Simulation summary

Task: estimate the DFT (r2SCAN) result for Fe₄VTa₅ (P4/mmm).
Answer: calculated band gap 0.00 eV

Q: What does DFT (r2SCAN) give for Al₂Cr (Pnma)?
A: The calculated band gap is 0.00 eV.

Task: estimate the hybrid DFT (HSE06) result for Rb3TlV2Cl9 (C2/m).
Answer: calculated band gap 0.59 eV

Q: What does hybrid DFT (HSE06) give for PaCsSe₃ (Pm3̄m)?
A: The calculated band gap is 1.58 eV.